Compound  Case  Method  Remark  Bond dissociation energy D_0 [eV]
MoO<sub>2</sub>FCl → MoOFCl + O (gas phase)  -  r2SCAN-D4//ωB97X-D3(BJ)  not checked against measurements  6.52
the gas-phase dissociation In(OiPr)3 → In(OiPr)2 + OiPr  -  PBE0-D3(BJ)//ωB97X-D3(BJ)  not checked against measurements  2.87
gas-phase dissociation BuPO3H2 → CH2CH2P(O)(OH)2 + C2H5  parent molecule: butylphosphonic acid  B2GP-PLYP-D3(BJ)//ωB97X-D3(BJ)  not checked against measurements  3.64
gas-phase bond fission of SiFBrI2 yielding SiFI2 + Br  -  ωB97M-V//ωB97X-D3(BJ)  not checked against measurements  3.78
gas-phase dissociation Ti(NEt2) → Ti + NEt2  -  r2SCAN-D4//ωB97X-D3(BJ)  not checked against measurements; a ground state's spin is unsure  3.48
gas-phase dissociation InCl2(OPh) → InCl(OPh) + Cl  -  B2GP-PLYP-D3(BJ)//ωB97X-D3(BJ)  not checked against measurements  3.59
the gas-phase dissociation GeCl4(py) → GeCl4 + pyridine  py: pyridine  B2GP-PLYP-D3(BJ)//ωB97X-D3(BJ)  not checked against measurements  0.21
gas-phase dissociation HfF2(NMe2) → HfF(NMe2) + F  -  r2SCAN-D4//ωB97X-D3(BJ)  not checked against measurements  7.22
the gas-phase dissociation SiHFCl → SiFCl + H  -  ωB97M-V//ωB97X-D3(BJ)  not checked against measurements  1.71
gas-phase dissociation Rh(MeCp) → Rh + MeCp  -  B2GP-PLYP-D3(BJ)//ωB97X-D3(BJ)  not checked against measurements; a ground state's spin is unsure; an atom's spin-orbit lowering may be too small  3.15
CH<sub>2</sub>(SiCl<sub>3</sub>)<sub>2</sub> → SiCl<sub>3</sub>CH<sub>2</sub>SiCl<sub>2</sub> + Cl (gas phase)  parent molecule: bis(trichlorosilyl)methane  ωB97M-V//ωB97X-D3(BJ)  not checked against measurements  4.85
gas-phase dissociation Mn(EtCp)2 → Mn(EtCp) + EtCp  -  PBE0-D3(BJ)//ωB97X-D3(BJ)  not checked against measurements; a ground state's spin is unsure  2.56
gas-phase dissociation Ir(C5Me5)(CO) → Ir(CO) + C5Me5  -  r2SCAN-D4//ωB97X-D3(BJ)  not checked against measurements; a ground state's spin is unsure  3.32
HfCl<sub>3</sub>(NSi<sub>2</sub>H<sub>6</sub>) → HfCl<sub>2</sub>(NSi<sub>2</sub>H<sub>6</sub>) + Cl (gas phase)  -  B2GP-PLYP-D3(BJ)//ωB97X-D3(BJ)  not checked against measurements  5.34
the gas-phase dissociation InH2(NEt2) → InH2 + NEt2  -  r2SCAN-D4//ωB97X-D3(BJ)  not checked against measurements  2.41
TaOBr → TaO + Br (gas phase)  -  PBE0-D3(BJ)//ωB97X-D3(BJ)  not checked against measurements; a ground state's spin is unsure  3.91